Simulation summary

crystal  space group  case  functional  result
Cu3AgCd2Ge2S4Se4  C2, no. 5  -  DFT-HSE06  avg. distance from Cu to its 4 NNs 2.394 angstrom; avg. distance from Ag to its 4 NNs 2.565 angstrom
Sc-Zn compound Sc2Zn  Pnma, no. 62  (100) slab, slab thickness = 12.3 Å  DFT-r2SCAN  surface energy γ 1.57 J m⁻²
Ag4Zn  C2/m  -  HSEsol  calculated Eg 0.00 eV
ZrSnS2Se2  P-1, no. 2  bismuth atom occupying a tin lattice site, substitution level 1/4  HSE06+D3(BJ)  calculated electronic gap between occupied and empty levels 0.000 eV